At the GGA-PBE level, Ge2SiN4 (Cc, no. 9) shows a lattice constant a of 6.787 Å, a lattice constant b of 9.525 Å and a lattice constant c of 5.834 Å.
At the GGA-PBE level, Si2CGe (R3m, no. 160) shows a lattice constant a of 3.414 Å.
At the GGA-PBE level, FePdSi2 (P21) shows a lattice constant a of 4.639 Å, a lattice constant b of 4.643 Å, a lattice constant c of 4.656 Å, a density of 7.239 g/cm³, a mean distance to the nearest neighbour of 2.368 Å and a β of the conventional cell of 92.13 °.
At the PBE+D3(BJ) level, MoSSe (P-6m2, no. 187) shows a lattice constant a of 3.209 Å and a lattice constant c of 12.38 Å.